Computed values

barium lead zirconium oxide BaPbZr2O6 (Pmm2) by TPSS (remark: doubtful: it includes the strain energy of another functional's geometry) → ΔHf -2.94 eV per atom
γ-CuI (F-43m), -1% biaxial strain in the (111) plane by RPBE+U → directionally averaged hole effective mass (harmonic mean) 0.523 m0, strain-induced change in total energy 1.199 meV atom⁻¹, average in-plane normal stress (+ tensile, − compressive) -0.579 GPa; vs expt.: unstrained CuI (γ, F-43m): hole mass = 1.4 m_e
tungsten molybdenum oxide WMoO6 (P4/mmm), P = 12 GPa by LDA → mean atomic volume 12.8 Å³ per atom
RuNiAl2 intermetallic (Cmmm), +2% axial strain in the [100] direction by PBEsol → density of states N(E) averaged over approximately EF ± 0.2 eV 0.245 states/eV per atom, strain-induced change in total energy 3.754 meV atom⁻¹, σ_uniaxial (tensile > 0) 4.829 GPa
CrPCl, 2D sheet, +3% in-plane uniaxial strain perpendicular to the shortest lattice vector by WC → maximum spin magnetic moment on a single atom 2.371 μB, strain-induced change in total energy 4.996 meV atom⁻¹, 2D uniaxial stress σ (positive in tension) 1.547 N/m
orthorhombic Ti2La2O7 (Cmc21), (001) plane strained biaxially by -2.25% by PET-OMat-S (machine-learned potential) → strain-induced change in total energy 8.865 meV atom⁻¹, average in-plane normal stress (+ tensile, − compressive) -4.847 GPa
potassium scandium silver oxide KSc2AgO4 (C2/m) by PBEsol → smallest first-neighbour distance of silver 2.248 Å, longest center-to-vertex distance in the Ag coordination polyhedron 2.248 Å
Ta2PdS3Se3, 2D sheet, +4.8% in-plane uniaxial strain perpendicular to the shortest lattice vector, other dimensions fixed by PBEsol → workfunction 5.48 eV
CrFe2 intermetallic (Fmmm), (001) plane strained biaxially by -0.5% by PBEsol → longest center-to-vertex distance in the Cr coordination polyhedron 2.428 Å, strain along the (001) plane normal 0.392 %
lanthanum yttrium oxide LaYO3 (P3m1), (11-20) plane strained biaxially by -3.6% by PBE → calculated Eg (direct) 4.263 eV
Ge3SiO8 (Immm), -2.4% axial strain in the [100] direction by PBE → directionally averaged hole effective mass (harmonic mean) 1.375 m0, strain-induced change in total energy 7.676 meV atom⁻¹, σ_uniaxial (tensile > 0) -11.17 GPa
Hg4Mg2Se3Te3 (P3m1) by r2SCAN (remark: doubtful: it includes the strain energy of another functional's geometry) → ΔHf -0.53 eV per atom